Computed values

| crystal | case | theory | Bader charge of the Mg atom (as an adatom) [e] | Bader charge of the Mg atom (in the top layer) [e] |
|---|---|---|---|---|
| clean (110) surface of GaP | reaction Mg (adatom) + Ga (top layer) → Mg (top layer) + Ga (adatom) (incorporation of an adatom), lateral cell area of 1.25 nm² | r2SCAN+rVV10 | 1.40 | 1.59 |